The reaction La-O + HCl → La-Cl + H-O of one molecule with one La-O bond in amorphous La2O3 (at one 2.46 Å bond picked as typical, with the attacked La bonded to 7 O, and the leaving O to 4 La at angles of 104°, 106° and 135° to the bond, before the molecule comes) was studied in r²SCAN+rVV10 (remark: a learned potential made the glass), where its Bader effective charge of the La being attacked equals 2.08 e and its AIM charge on the departing oxygen atom equals -1.40 e.

Within r²SCAN+rVV10, the reaction La-O + HBr → La-Br + H-O of one molecule with one La-O bond in a-LaAlO3 (at one 2.32 Å bond picked for a low product, with the attacked La bonded to 6 O, and the leaving O to 4 La at angles of 108°, 112° and 126° to the bond, in the product) (remark: a learned potential made the glass; other bonds change too; the molecule falls apart with no barrier; the attacked bond doesn't fully break) is found to have a Bader effective charge of the La being attacked of 2.16 e, an AIM charge on the departing oxygen atom of -1.39 e, a net Bader charge on the reacting molecule's Br of -0.70 e and an AIM charge on the hydrogen atom being transferred of 0.62 e.